Q: What does r2SCAN+rVV10 give for a Ga atom (bonded to Si of the surface) of reacted GaCl3 (split into Ga (on Si) and 3 × Cl (on Si)) on adsorbate-free Si(100) with buckled Si-Si dimers in a p(2×2) arrangement (coverage 0.85 per nm²) (remark: other products may be lower)?
A: The bond length between adsorbate Ga and surface Si is 2.67 angstrom and the height above the topmost non-hydrogen atom of the adsorbate-free surface is 2.4 angstrom.